1. Pd3In2Ge (P6/mmm): HSE06 bulk modulus 111 GPa
2. ZrPtSn (F-43m), uniaxial [001] strain of -3%: PBEsol softest optical mode frequency at q = 0 (negative if unstable) 169.4 1/cm
3. HgZn4S3Se2 (R3m): PBEsol (remark: without LO-TO splitting) ω_max(Γ) 329 1/cm
4. Ti2Nb (Cmcm): PBEsol density of states within about 0.2 eV of the Fermi energy 1.378 states/eV per atom
5. NbCo4Al (F-43m): SG4 density of states within about 0.2 eV of the Fermi energy 1.226 states/eV per atom, polycrystalline shear modulus in the Voigt-Reuss-Hill approximation 102.0 GPa, polycrystalline Young's modulus (Hill) 268.1 GPa, elastic constant C11 349.4 GPa, elastic constant C12 185.0 GPa, elastic constant C44 117.9 GPa
6. ZrMoS3Te (P3m1): PBEsol net magnetization 0.00 Bohr magnetons per atom
7. SbBr3 (P-1), external pressure of 1 GPa: HSE06+D3(BJ) (remark: without LO-TO splitting) ω_max(Γ) 231 1/cm
8. TaAu (Cmme), at 5 GPa: LDA density of states within about 0.2 eV of the Fermi energy 0.674 states/eV per atom, average Fermi velocity 4.963 10⁵ m/s
9. Hf2MoN3 (Immm): r2SCAN theoretical E_gap 0.00 eV
10. W4Si3Ge (C2/m): r2SCAN heat of formation 0.15 eV per atom
11. RbAuO2 (Cmcm): PBEsol+D3(BJ) (remark: doubtful: it relaxed to a cell whose proportions differ from the given one's by over 8%) heat of formation -0.82 eV per atom
12. Cu2InAlSe4 (I-4): PET-OMAD-S (machine-learned potential) mean atomic volume 22.7 A^3/atom